Simulation summary

LiH (Fm-3m), -3% biaxial strain in the (111) plane / DFT (PBE) / theoretical lowest direct bandgap 2.916 eV
RuCu (P-6m2) / DFT (PBEsol) / mass density 10.78 g cm⁻³ / mean nearest-neighbour distance 2.608 Å / length of lattice vector a 2.608 Å / cell parameter along the c axis 4.304 Å / average distance from the Cu site to its 12 nearest neighbors 2.617 Å
InLiSe (#123) / DFT (PBE) (remark: doubtful) / density of electronic states g(E) within roughly 0.2 eV on either side of the Fermi level 0.355 states/eV per atom / ⟨v$_F$⟩ 6.903 10⁵ m/s
W$_2$PtAl$_5$ (#123) / DFT (r2SCAN) / density of electronic states g(E) within roughly 0.2 eV on either side of the Fermi level 0.513 states/eV per atom